PBE0-D3(BJ) run on gaseous [La(NH2)3]2 finished: minimum La-N distance from the central atom to a ligand = 2.302 Å, longest center-to-ligand La-N distance = 2.576 Å, q(La) of the central atom, IAO = 1.25 e, net Bader charge on the La center = 2.11 e, separation of the two central atoms = 3.186 Å
r²SCAN+rVV10 run on a 5-atom Ti cluster on bare GaN(10-10), lowest heaped or upright form finished: minimum intra-cluster Ti-Ti bond length = 2.60 Å, d_min to surface N = 2.15 Å, net Bader charge of the cluster = 4.08 e, net Hirshfeld spin moment of the cluster = 1.9 μ_B, E_adh, frozen free-cluster reference (positive = bound) = 12.90 eV
rev-vdW-DF2 run on solid C2H4Cl6Si2 (SMILES Cl[Si](Cl)(Cl)CC[Si](Cl)(Cl)Cl), molecular crystal, space group P21/c, 2 formula units per primitive cell (remark: this method missed its lab check on differences between like compounds; probably too high, as the crystal has no thermal expansion or disorder) finished: molar entropy of sublimation at T = 298 K and p = 1 bar = 205 J/(mol K)
r²SCAN with a full core hole run on amorphous In-Ga-Zn oxide (In:Ga:Zn = 1:1:4), O atom (of a hydroxyl; neighbours Zn at 2.05 Å (which has 4 O), Zn at 2.05 Å (4 O), Zn at 2.15 Å (4 O); H at 0.987 Å; 0.99 Å from the defect) at interstitial H (charge +1; as a hydroxyl; nearest metals Zn at 2.5 Å, Zn at 2.5 Å, Zn at 2.6 Å, Zn at 2.7 Å and Ga at 3.2 Å), 1 eV broadening, energy scale calibrated to ZnO's measured peak (remark: such values missed their lab check; a learned potential made the glass) finished: O K-edge absorption onset at a cross section of 0.25 Mb = 533.59 eV, center of gravity of the O K-edge absorption from 528 to 548 eV = 539.23 eV, location of the 1st of 3 maxima in the O K-edge absorption cross-section = 537.0 eV, photon energy of O K-edge absorption peak 2 of 3 = 539.0 eV, O K-edge absorption peak energy (3rd of 3 peaks) = 542.6 eV
LAK ΔSCF on r²SCAN geometries run on amorphous In-Ga-Zn-O (In:Ga:Zn = 2:1:1), In atom (with a share of the trapped electrons; neighbours O at 2.14, 2.16, 2.28 and 2.60 Å; nearest metal In at 2.84 Å; 4.36 Å from the defect) at interstitial H (charge -1; as a hydroxyl; nearest metals Ga at 2.4 Å, In at 2.5 Å, In at 2.6 Å, Zn at 2.7 Å and In at 3.0 Å) (remark: not checked against measurements; a learned potential made the glass; it may ionize in a larger cell; metals trap two of the electrons, and in HSE06 such forms are almost never as stable as charge +1; without the cell's charged background, about 0.2 eV higher per unit of positive charge) finished: In 3d core-level binding energy shift relative to the In average in the defect-free film = -0.23 eV
r²SCAN+rVV10 run on one Sn atom on free-standing monolayer 1T-ZrS2 with one S vacancy in the upper face, where it lands from above, in a periodic sheet of 47 atoms (remark: the spin state depends on the k-mesh) finished: HOMO energy referenced to vacuum at the atom-bearing face = -5.13 eV, E_LUMO vs. vacuum level on the side with the atom = -5.02 eV
HSE06 on r²SCAN geometries run on added Cu atom in a-SiOCN (11% H), defect charge 0, ensemble average over cells (remark: not checked against measurements; the glass is a bond-switching model) finished: migration barrier over 10 Å from the lowest-energy site = 1.62 eV
r²SCAN ΔSCF on r²SCAN+rVV10 geometries run on AlN(10-10) with one NH2 on each surface Al atom and one H on each surface N atom, C atom (in C9H24HfN3; bonded to 2 H, N and C; one of 3 alike) of the adsorbed product of the step N-H* + Hf(NEtMe)4 → N-Hf(NEtMe)3* + HNEtMe, θ = 1.08 nm⁻² (remark: not checked against measurements; the product may have lower forms) finished: C 1s chemical shift referenced to the carbon atom bonded to 2 H, N and C in the free tetrakis(ethylmethylamido)hafnium molecule = -1.58 eV, initial-state part of the C 1s shift (relative to C bonded to 2 H, N and C in gaseous Hf(NEtMe)4) = -0.46 eV, final-state (screening) part of the C 1s shift (relative to C bonded to 2 H, N and C in gaseous Hf(NEtMe)4) = -1.12 eV
HSE06-D3(BJ)//r²SCAN+rVV10 run on F-terminated β-Ga2O3(010) (11.6 F/nm²), ligand transfer F* + AlCl(CH3)2 → Cl* + AlF(CH3)2, which hands Cl to a top Ga atom (originally bonded to 3 F and 2 O; already with 2 Cl in place of as many F), surface area of 1.37 nm² per cell (remark: not checked against measurements; other bonds change too; the ligand ends on another atom; the surface is metastable, as it has a lower form) finished: reaction energy ΔE = E(separated products) − E(separated reactants) = -0.60 eV, desorption energy of the volatile product = 1.10 eV
LAK on r²SCAN geometries run on amorphous In-Ga-Zn-O (In:Ga:Zn = 2:2:1), In atom (bonded to 6 O at 2.05 to 2.41 Å), non-defective cell, melt-quench realization 8 (remark: such values missed their lab check, which had only other elements; a learned potential made the glass) finished: ¹¹⁵In quadrupolar coupling constant C_Q = -250 MHz
ωB97X-D3(BJ) run on gaseous Se(OH)⁺, triplet, cation of: hydroxoselenium finished: harmonic frequency 1 of 3 (lowest to highest) = 830 cm⁻¹, harmonic frequency 2 of 3 (lowest to highest) = 933 cm⁻¹, harmonic frequency 3 of 3 (lowest to highest) = 3667 cm⁻¹
HSE06 on r²SCAN geometries run on Si3Ge (P-4m2) with Te on 12.5% of the Ge sites (1.5×10²¹ cm⁻³), ordered alloy, periodic array of neutral dopants, at the undoped r2SCAN lattice, no spin-orbit coupling (remark: not checked against measurements) finished: n/N_D = 2, calculated host E_g without dopants = 0.905 eV
B2GP-PLYP-D3(BJ)//ωB97X-D3(BJ) run on the gas-phase dissociation Ir(acac)(cod) → Ir(cod) + acac, acac: acetylacetonato, cod: 1,5-cyclooctadiene (remark: not checked against measurements) finished: bond dissociation energy (BDE) at 0 K = 5.33 eV
rev-vdW-DF2 run on loss of one H atom from adsorbed CH3C(O)NCH2 to the Ru(0001) surface, leaving CH3C(O)NCH* and H* finished: r(C···H) of the scissile bond in the transition structure = 1.56 Å, abs(ν_imag) at the TS, rigid slab = 820 cm⁻¹, transition-state net Bader charge of the adsorbate = -0.67 e, ΔE_ZPE‡ for the forward reaction = -0.15 eV
DD-RSH-CAM run on monoclinic ordered Sc0.125Al0.875N (space group Cm), Ta interstitial (Ta_i), alloy with an ordered atomic arrangement finished: d_NN(Ta–N) at q = -2 = 2.13 Å
ωB97M-V//ωB97X-D3(BJ) run on the gas-phase dissociation SiMe3Cl⁺ → SiMe2Cl⁺ + CH3 (remark: not checked against measurements) finished: dissociation energy D_0 = 0.83 eV
r²SCAN with semicore states run on a-InGaZnO4 obtained at a quenching rate of 3 K ps⁻¹, In atom (bonded to 5 O at 2.04 to 2.31 Å), non-defective cell, melt-quench realization 7 (remark: such values missed their lab check, which had only other elements; a learned potential made the glass) finished: ¹¹⁵In quadrupolar coupling constant C_Q = 314 MHz
HSE06 ΔSCF on r²SCAN+rVV10 geometries run on α-cristobalite SiO2(101) with 4.9 single silanols per nm², C atom (in C6H18N3Zr; bonded to 3 H and N; one of 6 alike) of the adsorbed product of the step O-H* + Zr(NMe2)4 → O-Zr(NMe2)3* + HNMe2, coverage 0.61 per nm² (remark: its lab check passed, but had no case like this; the product may have lower forms) finished: C 1s BE (vs. E_vac of the adsorbate-free surface, one-point calibration to experiment) = 290.70 eV
transition-state theory on optB88-vdW//r²SCAN+rVV10 run on NH2/OH/NH-terminated amorphous Si2N2O (1.7, 3.4 and 3.4 groups/nm², respectively), reaction O-H* + MoO2Cl2 → O-MoO2Cl* + HCl at a full inhibitor layer of (dimethylamino)trimethylsilane (bound by SiMe3(NMe2) + H* → SiC3H9* + C2H7N; 2.5 per nm²), lateral cell area 1.18 nm², under 10 Pa of gas (remark: not checked against measurements; its edge-sharing tetrahedra may be unusually reactive; one patch of a glass that a learned potential made; the slab has a lower form; with estimated vibrations) finished: log10 of the site-normalised net rate (s⁻¹) at 250 °C, parallel reactions not considered = -10.0, log10 of the site-normalised net rate (s⁻¹) at 400 °C, parallel reactions not considered = -8.1, log10 of the site-normalised net rate (s⁻¹) at 550 °C, parallel reactions not considered = -6.9
DFT (r2SCAN) run on extra O atom at an interstitial site near the amorphous Al2O3/amorphous InGaZnO4 interface, 0.8 Å into the amorphous InGaZnO4 from interface 1, bonded to 1 O at charge +2, bonded to 1 Al + 1 Ga + 1 Zn at charge -2 (remark: one site in one model; the glass itself may hold the carrier; includes a wider rearrangement of the stack; the defect moves or rebonds away from this site; not converged with the cell's size; the same calculation in HSE06 missed its lab check) finished: (+1/-2) charge transition level above the a-InGaZnO4 VBM = 0.51 eV
r²SCAN+rVV10 run on initially bare amorphous HfO2, after adsorbing 0.8 HBr per nm², reaction HBr(g) → HBr(surface, split or whole), 1.20 nm² cell (remark: not checked against measurements; one patch of a glass that a learned potential made) finished: integral reaction energy at this coverage, averaged from zero coverage = -2.78 eV
rev-vdW-DF2 run on surface-bound MoI on (10-11)-oriented hexagonal MoSi2 with silicon termination finished: adsorbate net charge from Bader charge analysis = -0.10 e, work function shift on adsorption at 1 adsorbate per 1.07 nm² = 0.07 eV, top harmonic vibrational frequency of the adsorbed species = 288 cm⁻¹
PBE0-D3(BJ)//ωB97X-D3(BJ) run on vapor-phase elimination of atomic F from CHFBr2 to give CHBr2 (remark: not checked against measurements) finished: bond dissociation energy (BDE) at 0 K = 4.47 eV
r²SCAN+rVV10 run on Cu(111) (clean surface), reaction Ru(tmm)(CO)3 → Ru(tmm)(CO)2* + CO* (Ru(tmm)(CO)3 = tricarbonyl(trimethylenemethane)ruthenium) at a full inhibitor layer of pivalic acid (bound by tBuCOOH → C5H9O2* + ½ H2; 3.4 per nm²), less one molecule per cell,, A = 1.48 nm² per cell (remark: not checked against measurements; the inhibitors move aside, over an unknown barrier) finished: ΔE_rxn (separated reactants → adsorbed products) = -1.28 eV
harmonic transition-state theory on r²SCAN+rVV10//rev-vdW-DF2 run on the reaction CH3NCH* → CH3NC* + H* on Mo(321) (remark: the same calculation in rev-vdW-DF2 missed its lab check on barriers) finished: log10 of the forward rate coefficient in s⁻¹ at 200 °C = 8.5, log10 of the forward rate coefficient in s⁻¹ at 300 °C = 9.4, log10 of the forward rate coefficient in s⁻¹ at 400 °C = 10.0, 300 °C reverse rate constant per site at unit coverages, log10(k/s⁻¹) = 4.0
r²SCAN-D4//PBE0-D3(BJ) run on gas-phase reaction HfEt(NMe2)3 → HfEt(NMe2)2 + NMe2 (remark: not checked against measurements) finished: enthalpy of bond dissociation at 298 K = 375.7 kJ mol⁻¹
harmonic transition-state theory on RPBE//rev-vdW-DF2 run on reaction Si3H8* + Cl* → SiH3SiH2SiH2* + HCl* on Sc/Si-terminated ScSi(010) (axes c < a < b) (remark: the program warned about an electronic state; freeing the products takes more than this barrier; only an estimate, as no saddle converged; a reactant or product has no intact minimum) finished: log10 of the forward rate constant in site⁻¹ s⁻¹ at 200 °C and unit coverages = -8.2, log10 of the forward rate constant in site⁻¹ s⁻¹ at 300 °C and unit coverages = -4.2, log10 of the forward rate constant in site⁻¹ s⁻¹ at 400 °C and unit coverages = -1.4
DFT (r2SCAN) run on Ga vacancy near the interface of Al2O3 on GaN(0001), GaN side of interface 1, the Ga-face (0001) of GaN facing Al2O3, 3.4 Å in, 4 N neighbours (remark: one site in one model; shallow levels aren't counted; the defect moves or rebonds away from this site; includes a wider rearrangement of the stack) finished: charge state with minimum formation energy at the GaN VBM = 3 e, stable charge state at the CBM of GaN = -3 e
r²SCAN ΔSCF on r²SCAN+rVV10 geometries run on pristine MgO(100), Al atom (bonded to 3 C, and to O of the surface) of intact adsorbed AlMe3, θ = 0.71 nm⁻² (remark: its lab check passed, but had no case like this; its calibration, in a metal, may not carry over) finished: Al 2p3/2 BE (vs. E_vac of the adsorbate-free surface, one-point calibration to experiment) = 76.88 eV
DFT (r2SCAN) run on a-InGaO (In:Ga = 1:2), O atom (bonded to 1 In and 2 Ga; 2.65 Å from the defect) at an O vacancy holding two H (charge 0; as two H on metals; the missing O was bonded to 1 In and 2 Ga; nearest metals Ga at 1.9 Å, In at 2.4 Å, In at 3.1 Å, Ga at 3.3 Å and Ga at 3.4 Å) (remark: such values missed their lab check; a learned potential made the glass; includes a lasting rearrangement of the glass) finished: ¹⁷O quadrupole coupling C_Q (eQV_zz/h) = 5.00 MHz, electric-field-gradient (EFG) asymmetry η = 0.41
r²SCAN+rVV10 run on wurtzite GaN with Gd on 8.33% of the cation sites, (0001) film at 0% biaxial strain, one quasi-random Ga44Gd4N48 cell, lowest unconstrained path found for polarization reversal in 48 formula units (remark: 4f levels left out) finished: cell volume per cation at the saddle point = 24.10 Å³, lattice parameter ratio c/a of the transition-state structure = 1.644, calculated bandgap (at the transition state) = 2.09 eV
ωB97M-V//ωB97X-D3(BJ) run on gaseous Ru(NH2NH)F4 (remark: spin-contaminated) finished: ground-state multiplicity = 2